First-principles data

Calculations on rutile GeO2 (P42/mnm) with Cl at 2.08% of the O positions and a dopant density of 1.5 × 10²¹ /cm³ (periodic charge-neutral doping, pristine r2SCAN lattice constants, SOC not included) with r²SCAN (remark: the same calculation in HSE06 missed its lab check) yield a Drude effective mass in the c direction of the dopant-free host with the same number of electrons in rigid bands of 0.430 m_e and an optical mass tensor component normal to c for undoped host bands rigidly filled to the same electron density of 0.530 m_e.
With r2SCAN on r2SCAN+rVV10 geometries, we obtain for the reaction Ge-Se + NH3 → Ge-NH2 + H-Se of one molecule with one Ge-Se bond in GeSe2 with an amorphous structure (one typical bond, r = 2.38 Å, θ(Ge–Se–Ge) = 80°, nearest neighbors of attacked Ge: 4 Se, of leaving Se: 2 Ge) (remark: barely checked against measurements; a learned potential made the glass; probably about 0.2 eV too low, to judge by coupled cluster on molecules; a higher saddle may lie on the way) a TS energy (relative to the isolated molecule and bare glass) of 1.22 eV and a barrier to reaction from the molecule's energetically most favourable state beside the bond of 1.53 eV.
Calculations on substitutional nitrogen (N_O) near the interface in an amorphous Al2O3-on-InGaZn4O7 stack, both layers amorphous (site in the amorphous InGaZn4O7 film, 6.4 Å off interface 1, bonds to 1 gallium, 1 indium and 2 zinc) with HISS (remark: one site in one model; includes a wider rearrangement of the stack; the same calculation in HSE06 missed its lab check) yield a defect effective U parameter centered on charge state +1 of 0.63 eV and a defect effective U parameter centered on charge state 0 of -1.13 eV.
Calculations on the etch step (*O)2SiF2 + Cl(g) → (*O)SiClF2 + *O• (Cl• breaking the Si-O back bond, from the Si side) on amorphous SiO2 surface with an F coverage of 4.1 nm⁻² (one Si at the site coordinated before the step to F at 1.56 and 1.58 Å and O at 1.60 and 1.61 Å, 1.45 nm² simulation cell) with transition-state theory on r2SCAN+rVV10 (remark: this method missed its lab check on barriers; a lower path may exist; one patch of a glass that a learned potential made; one site of one small amorphous model; semilocal DFT tends to lower or remove radicals' barriers; the surface is metastable, as it has a lower form) yield a log10 of the rate constant (s⁻¹) from the adsorbed state at 25 °C of -14.7, a log10 of the rate constant (s⁻¹) from the adsorbed state at 250 °C of -3.1 and a log10 of the rate constant (s⁻¹) from the adsorbed state at 600 °C of 3.1.
Calculations on gaseous GeCl2(NH2)2 (name: diaminodichlorogermane) with binary-encounter-Bethe (BEB) theory on Hartree-Fock orbitals with an ωB97M-V threshold (remark: this method missed its lab check) yield a maximum total electron-impact ionization cross section of 13.9 Å².
With HSE, we obtain for Os substituting for Al (Os_Al) in wurtzite AlN (space group P6_3mc) (charge +2, spin 1/2, about Cs symmetry, nucleus: Os with 4 N at 1.87 to 2.01 Å, part of the defect and with the most spin) (remark: transition-metal guests' couplings missed their lab check; the orbital term is left out, and may be large; the isotropic part lacks core polarization; in a test radical the isotropic part was over 25% off the all-electron value) a b(¹⁸⁹Os) (with A∥ = a + 2b) of -72.0 MHz.
Calculations on gaseous HNEtMe (name: ethylmethylamine) with G0W0@ωB97X-D3(BJ)//ωB97X-D3(BJ) yield an electron binding energy of occupied level 7, numbered downward from the highest with degenerate levels taken together of 15.5 eV, an electron binding energy of occupied level 8, numbered downward from the highest with degenerate levels taken together of 15.6 eV and an electron binding energy of occupied level 9, numbered downward from the highest with degenerate levels taken together of 16.6 eV.
With r2SCAN molecular dynamics, we obtain for the recoil ejection of Ti from the surface of initially bare TiN(100), then modified (N replaced by 3 Cl: 2.8 per nm²) (kick along the outward normal to the Ti atom, which has 1 Ti-N and 4 Ti-Cl bonds to the surface and lies 0.48 Å below the highest atom, 0.71 nm² cell at 0 K, one trajectory after a recoil of 9.7 eV) a ΔPE at 83.67 fs of 7.43 eV, a ΔPE at 106.13 fs of 8.33 eV, a ΔPE at 131.39 fs of 7.93 eV and a ΔPE at 159.46 fs of 8.52 eV.
With r²SCAN, we obtain for NbAl3 (space group I4/mmm) (D022 structure, in tension along [100], other stresses relaxed) (remark: past the first instability in r2SCAN) a minimum Nb–Al distance at maximum stress among atoms that are neighbors in the unstrained crystal of 2.78 Å, a largest separation of initially neighbouring niobium and aluminum atoms at the highest stress reached of 3.11 Å, a shortest Al–Al bond length at peak stress among bonds present in the unstrained crystal of 2.83 Å and a longest Al–Al bond length at peak stress (bonds as defined in the unstrained crystal) of 3.06 Å.
Calculations on the etch step (*N)2(*NH)SiBr + H2O(g) → (*N)2(*NH)Si(OH) + HBr(g) (H2O replacing Br) on β-Si3N4(0001) with surface group densities of 6.0 nm⁻² for NH2 and 6.0 nm⁻² for NH (A_cell = 1.50 nm²) with RPBE//r2SCAN+rVV10 (remark: not checked against measurements) yield a reactant adsorption energy (negative if bound) of -0.05 eV, a reaction energy from separated reactants to separated products of -0.04 eV, an E(separated products) − E(separated reactants) at the best site found of -0.36 eV and a ΔE (separated reactants → adsorbed products) of -0.13 eV.
With GGA-PBEsol, we obtain for the band of the torsion of OH bonded to Hf (mixed with the motion of the slab's own bonds; one mode per cell) at the reacting site before the step O-H* + Si(nPr)Cl3 → O-Si(nPr)Cl2* + HCl on hydroxylated monoclinic HfO2(-111) slab carrying 2.3 bridging and 2.3 terminal OH groups per square nanometer (1.3 nm² per periodic cell) (remark: such values missed their lab check in r2SCAN+rVV10; less sure, as it couples to atoms that were held) a harm. freq. of 553 cm⁻¹.
With transition-state theory with Eckart tunneling on ωB97M-V//ωB97X-D3(BJ), we obtain for the gas-phase protonolysis (CH3C5H4)Pt(CH3)3 + CH3SH → Pt(CH3S)(CH3)3 + CH3C5H5 (MeCpH: 1-methylcyclopentadiene) (remark: this method missed its lab check on rates; part of the path wasn't followed, so the barrier may be higher) a log10 k_HPL at 100 °C (k in cm³/molecule/s) of -23.3, a log10 k_HPL at 200 °C (k in cm³/molecule/s) of -21.5, a log10 k_HPL at 300 °C (k in cm³/molecule/s) of -20.4 and a log10 k_HPL at 400 °C (k in cm³/molecule/s) of -19.5.